Q: What does hybrid DFT (HSE06) give for an As vacancy near the interface of pseudomorphic In0.5Ga0.5As on InP(001) (9.6 Å into the In0.5Ga0.5As from interface 2, at a site bonded to 2 Ga + 2 In) (remark: one site in one model; one charge is only metastable; the defect moves or rebonds away from this site; not converged with the cell's size; this method missed its lab check)?
A: The Franck–Condon (vertical) charge transition level, -2 → -3, above the In0.5Ga0.5As valence band edge is 1.19 eV, the reorganization energy in the final charge state, q = -2 → -3 is 0.23 eV, the Franck–Condon (vertical) charge transition level, -3 → -2, above the In0.5Ga0.5As valence band edge is 0.74 eV, the reorganization energy in the final charge state, q = -3 → -2 is 0.21 eV and the ΔQ between the relaxed geometries of charge states -2 and -3 is 5.5 amu^½ Å.

Q: What does hybrid DFT (HSE06) give for interstitial H in the near-interface region of the Al2O3/In0.5Ga0.5As(110) system (0.1 Å into the In0.5Ga0.5As from interface 2, the lower (110) face of In0.5Ga0.5As against Al2O3, bonded to 1 As at charge +1, bonded to 1 Ga at charge -1) (remark: one site in one model; a metastable level; this method missed its lab check)?
A: The Franck–Condon (vertical) charge transition level, 0 → -1, above the In0.5Ga0.5As valence band edge is 0.69 eV, the reorganization energy in the final charge state, q = 0 → -1 is 0.65 eV and the ΔQ between the relaxed geometries of charge states 0 and -1 is 6.3 amu^½ Å.